Calculated properties

Calculations on the reaction OH* + Hacac → acac* + H2O (Hacac = acetylacetone (enol)) on amorphous TiO2 film surface with an areal OH density of 4.1/nm² (lateral cell area 1.46 nm², under 10 Pa of gas) with transition-state theory on ωB97M-V//r2SCAN+rVV10 (remark: r2SCAN+rVV10 missed its lab check on sticking probabilities; one patch of a glass that a learned potential made; with estimated vibrations) yield a log10(r_net / s⁻¹) per site at 150 °C, competing reactions neglected of 2.1, a log10(r_net / s⁻¹) per site at 250 °C, competing reactions neglected of 2.2, a log10(r_net / s⁻¹) per site at 350 °C, competing reactions neglected of 2.1 and a log10(r_net / s⁻¹) per site at 450 °C, competing reactions neglected of 2.1. Calculations on BN (F-43m) (in tension along [100], other stresses relaxed) with r2SCAN (remark: past the first instability in r2SCAN) yield a frequency of the softest non-translational phonon mode in a small supercell under 27.5% tensile strain (negative values denote imaginary modes) of 3.94 THz, a frequency of the softest non-translational phonon mode in a small supercell under 30% tensile strain (negative values denote imaginary modes) of -7.05 THz and a frequency of the softest non-translational phonon mode in a small supercell under 35% tensile strain (negative values denote imaginary modes) of -13.46 THz.